Simulation summary

We ran r²SCAN on a chlorine-on-oxygen substitution (site 6 of 6) in V₃BaO₈ (space group P2₁/m) (3.12% Cl doping) and found that its net spin moment of the cell is 5 μB and its largest spin moment on one atom is 0.760 μB.
When a neutral tin-on-palladium antisite (site 1 of 3) in Sn₂CuNiPd₄ (space group Pmmm) (32-site supercell) is calculated with vdW-DF2, the density of states within about 0.4 eV of the Fermi level is 0.487 states/eV per atom.
We ran PET-OMat-S (machine-learned potential) on PtCo₂Fe (space group P4/mmm) and found that its bulk modulus is 143 GPa.
We ran HSE03 on a BiLiF₄(1 0 1) slab (space group I4₁/a) (14.3-Å-thick slab) and found that its electron affinity is 1.55 eV.
When a (1 1 0)-oriented surface of caesium hexachlororuthenate(IV) (space group Fm3̄m) (3.6-Å-thick slab) is calculated with AM05 (remark: doubtful: it includes the strain energy of another functional's geometry), the surface energy is 0.15 J/m².
When an IrCr(1 1 0) slab (space group P4/mmm) (9.3-Å-thick slab) is calculated with r²SCAN (remark: doubtful: the cells may be in different spin or electronic states, so their differences needn't come from the stated change), the density of states within about 0.2 eV of the Fermi level is 0.960 states/eV per atom.
When the (010) surface of Mg2La3Pt2AuIn (space group Amm2) (19.7 Å film) is calculated with MACE-MPA-0 (machine-learned potential), the surface energy is 0.95 J/m².
When VNbY₂Se₈ (space group I4̄) is calculated with GGA-PBEsol (remark: doubtful: the cell and its end members may not have kept one structure), the energy of mixing from YVSe4 and YNbSe4 in the I41/a structure is 3.294 meV/atom.
We ran r²SCAN on a scandium-on-hafnium substitution in AlPd₆Hf (space group P4/mmm) (substitution level 1/4) and found that its density of states within about 0.4 eV of the Fermi level is 0.489 states/eV per atom.
We ran rVV10 on a 2D form of γ-palladous chloride (1-layer slab) and found that its hole mass (harmonic mean over directions) is 1.422 m_e.
We ran r²SCAN+rVV10 on a chromium-on-bismuth substitution (6-fold site) in laitakarite (Bi₄Se₃) (substitution level 1/16) (remark: doubtful: the moment doesn't fit the electron count, so bands are partly filled on this k-mesh) and found that its net spin moment of the cell is 3.438 μB and its largest spin moment on one atom is 3.437 μB.
When La4GaSn3 (space group Pmm2) is calculated with HSE, the density of states within about 0.4 eV of the Fermi level is 0.658 states/eV per atom.
When a neutral vanadium-on-scandium antisite in VScF₆ (space group Fm3̄m) (32-atom supercell, referenced to the pure elements) is calculated with GGA-PBEsol, the formation energy is 4.48 eV.
We ran HSE on Cs2MnBr6 (space group Fm-3m) (remark: doubtful) and found that its hole mass (harmonic mean over directions) is 1.568 m_e.
When a dipotassium hexabromoosmate(0 0 1) slab (space group C2/m) (11.9-Å-thick slab) is calculated with r²SCAN, the electron affinity is 5.00 eV.
We ran HSE on a Zn₄Ag(0 0 1) slab (space group C2/m) (11.6-Å-thick slab) and found that its calculated band gap is 0.00 eV.